We ran r2SCAN + spin-orbit coupling on conduction electrons in Li$_4$GeO$_4$ (space group Cmcm) and found that its maximum power factor divided by relaxation time at 300 K is 3.1 ×10¹⁰ W/(m K² s), its maximum power factor divided by relaxation time at 600 K is 8.7 ×10¹⁰ W/(m K² s) and its maximum power factor divided by relaxation time at 900 K is 16 ×10¹⁰ W/(m K² s).
When electrons in ZnSiP (space group C2/m) is calculated with r2SCAN + spin-orbit coupling (remark: The undoped crystal's own electrons and holes change the coefficient by 10 μV/K or more up to 10¹⁹ per cm³ at 300 K, up to 10¹⁹ at 600 K and up to 10²⁰ at 900 K, and the second set's often at heavier doping and lower temperature too. Those values hang on the overlap, and on giving electrons and holes the same relaxation time. r2SCAN can close a real gap. HSE06 gives these bands a gap of 0.37 eV), the maximum power factor divided by relaxation time at 300 K is 18 ×10¹⁰ W/(m K² s), the maximum power factor divided by relaxation time at 600 K is 53 ×10¹⁰ W/(m K² s) and the maximum power factor divided by relaxation time at 900 K is 90 ×10¹⁰ W/(m K² s).